Computed values

formula	space group	theory	remark	highest zone-center phonon frequency [cm⁻¹]
Ir2TaScCa	I-4m2	DFT-PBEsol	without LO-TO splitting	285
Zr6CO2	P-31m	DFT-PBEsol	without LO-TO splitting	553
Bi6AuPd3Sb2	R-3	SevenNet-0 (machine-learned potential)	without LO-TO splitting	131
AgYSSe	R-3m	DFT (LDA)	without LO-TO splitting	311
CsNa2CuS2	I4/mmm	SevenNet-0 (machine-learned potential)	without LO-TO splitting	401
In2SnMoO8	Cmmm	PET-MAD-S 1.6 (machine-learned potential)	without LO-TO splitting	806
Nb8Rh	I4/mmm	PET-MAD-S 1.6 (machine-learned potential)	without LO-TO splitting	225
Pt4S3Se3Te2	Cm	rVV10	without LO-TO splitting	287
Sn3As2S6	P-3	DFT-PBEsol	without LO-TO splitting	350
TaS2H	R3m	DFT (LDA)	without LO-TO splitting	1542
NbRbCs2OF5	I4mm	SevenNet-0 (machine-learned potential)	without LO-TO splitting	857
NbSn2S6	R-3	rVV10	without LO-TO splitting	321
Cu2Sr3Ge3	Cmcm	DFT-PBEsol	without LO-TO splitting	237
SnVHfS6	Cm	PET-OMat-S+D3(BJ) (machine-learned potential)	without LO-TO splitting	339
IrFe7	I4/mmm	DFT-PBEsol	without LO-TO splitting	300
Ga2AgPd2Sc	P-3m1	DFT-PBEsol	without LO-TO splitting	239
Zn2MgP2	P-3m1	MACE-MPA-0 (machine-learned potential)	without LO-TO splitting	279
NiSbAs	Pmn21	DFT (LDA)	without LO-TO splitting	277
CoMnTiGe	F-43m	SevenNet-0 (machine-learned potential)	without LO-TO splitting	210
TlTaF6	R-3m	DFT-PBEsol	without LO-TO splitting	676
Al5CoTaTi3	P4mm	DFT-PBEsol	without LO-TO splitting	369
Ni5PdFe4	Pmmm	EAM (force field)	without LO-TO splitting	289
W3Si4	I4/mmm	PET-MAD-S 1.6 (machine-learned potential)	without LO-TO splitting	436
MoW4Ta2	Cm	PET-OMat-S (machine-learned potential)	without LO-TO splitting	219
In3Al2P5	C2	DFT-PBEsol	without LO-TO splitting	428
Ir5MoTi4	P4/mmm	PET-OMAD-S (machine-learned potential)	without LO-TO splitting	302
RuTaTi4	C2/m	MACE-MPA-0 (machine-learned potential)	without LO-TO splitting	229
Au2SiTe4	I-42m	DFT-PBEsol	without LO-TO splitting	331
Ba2MgAu	P4/mmm	DFT-PBEsol	without LO-TO splitting	146
Ni2CoW	I4/mmm	EAM (force field)	without LO-TO splitting	295
Y5CN4	R-3m	DFT-PBEsol	without LO-TO splitting	550
HfTi3Mn2	P4/mmm	PET-OMat-S (machine-learned potential)	without LO-TO splitting	308